Al₂InVCa₂S₈ [P4̄2m] | PBEsol (remark: doubtful: the gap is so narrow that the bands may be inverted) | harmonic average of the effective mass of holes over crystal directions 1.171 m0
NbGaO₄ [C2/m] | r2SCAN (remark: doubtful) | harmonic average of the effective mass of holes over crystal directions 2.312 m0
Zn₅MgS₅Se [P3m1] | mTASK | harmonic average of the effective mass of holes over crystal directions 0.507 m0
Pb₃O₂Br₂ [C2/m] | PBEsol | harmonic average of the effective mass of holes over crystal directions 0.682 m0
Ta₃NaLi₂O₉ [P3̄m1] | PBEsol | harmonic average of the effective mass of holes over crystal directions 1.688 m0
PbMgP₂ [I4̄2d], uniaxial [001] strain of +1.6% | PBEsol | harmonic average of the effective mass of holes over crystal directions 0.146 m0 | median optical transition energy E_med 2.544 eV | strain energy E_s 0.819 meV atom⁻¹ | tension-positive uniaxial stress 0.648 GPa
C₄H₄N₂O₃ [P1̄] | rVV10 (remark: doubtful) | harmonic average of the effective mass of holes over crystal directions 4.552 m0
AgCdSbS4 [I-4], on the lattice of AgCdPS4 | LDA | harmonic average of the effective mass of holes over crystal directions 0.299 m0
C₈H₂₆Al₂N₄ [P1̄], biaxially strained by +2% in the (001) plane | rVV10 (remark: doubtful) | harmonic average of the effective mass of holes over crystal directions 3.253 m0
AgCd2SbSe4 [Cm] | PBEsol | harmonic average of the effective mass of holes over crystal directions 1.131 m0
CaRbCO₃F [P6̄m2] | PBEsol (remark: doubtful) | harmonic average of the effective mass of holes over crystal directions 1.505 m0
BeZnGe2N4 [Ama2] | PBEsol | harmonic average of the effective mass of holes over crystal directions 0.949 m0
B₄AlP₃As₂ [Imm2] | PBEsol | harmonic average of the effective mass of holes over crystal directions 0.310 m0 | G_VRH 105.3 GPa | Young's modulus (Voigt–Reuss–Hill average) 250.4 GPa | ν (Hill average) 0.189 | empirically estimated Vickers hardness 15.90 GPa
C₉H₇P₃ [P1̄] | r2SCAN | harmonic average of the effective mass of holes over crystal directions 2.052 m0
NbScSr₂O₆ [Fm3̄m] | r2SCAN (remark: doubtful) | harmonic average of the effective mass of holes over crystal directions 1.303 m0
Ga3AlN4 [P3m1], +1.6% uniaxial strain along [0001], other dimensions held | GLLB-SC | harmonic average of the effective mass of holes over crystal directions 0.634 m0
C₆H₆BIO₂ [P1̄], pressure: 1.5 GPa | r2SCAN+D3(BJ) | harmonic average of the effective mass of holes over crystal directions 2.550 m0
C₅FeO₅ [C2/c], biaxially strained by +2% in the (001) plane, cell otherwise fixed | HISS (remark: doubtful) | harmonic average of the effective mass of holes over crystal directions 7.547 m0
CsSe₃ [P1̄], uniaxial [001] strain of +1.6% | r2SCAN | harmonic average of the effective mass of holes over crystal directions 2.523 m0
CrInCs₂Br₆ [Fm3̄m] | MVS (remark: not the ground state) | harmonic average of the effective mass of holes over crystal directions 0.126 m0 | maximum local spin moment 3.204 μB
GeO2 [C2/m], -0.5% uniaxial strain along [001] | r2SCAN (remark: doubtful) | harmonic average of the effective mass of holes over crystal directions 3.691 m0
WCl₆ [R3̄], pressure: 1.5 GPa | r2SCAN+rVV10 | harmonic average of the effective mass of holes over crystal directions 0.873 m0
AlCsAsH [P3m1] | HSE06 (remark: doubtful) | harmonic average of the effective mass of holes over crystal directions 0.449 m0
BiHgBaCs [F4̄3m], in the unit cell of RbBaHgBi | WC | harmonic average of the effective mass of holes over crystal directions 0.289 m0
CdK₂GeTe₄ [I4̄2m] | PBEsol | harmonic average of the effective mass of holes over crystal directions 0.604 m0
Nb₂FeO₆ [P4₂/mnm] | r2SCAN+rVV10 (remark: doubtful: the gap is so narrow that the bands may be inverted) | harmonic average of the effective mass of holes over crystal directions 2.405 m0
Mg3Be2Se4Te [R3m] | rMGGAC | harmonic average of the effective mass of holes over crystal directions 0.525 m0
IrSc₃O₆ [R3̄], biaxially strained by +0.5% in the (0001) plane | r2SCAN | harmonic average of the effective mass of holes over crystal directions 2.364 m0 | strain energy E_s 0.315 meV atom⁻¹ | mean in-plane stress σ_∥ (positive = tensile) 1.056 GPa
CdAgAsS₄ [I4̄] | EV93 | harmonic average of the effective mass of holes over crystal directions 0.971 m0
BeCdHgSe3 [P3m1], +1% biaxial strain in the (0001) plane | MVS | harmonic average of the effective mass of holes over crystal directions 0.375 m0
Bi₆S₂Te₇ [C2/m] | rev-vdW-DF2 (remark: doubtful: the gap is so narrow that the bands may be inverted) | harmonic average of the effective mass of holes over crystal directions 0.199 m0
BiCsCl₆ [R3̄m] | PBEsol (remark: doubtful) | harmonic average of the effective mass of holes over crystal directions 1.672 m0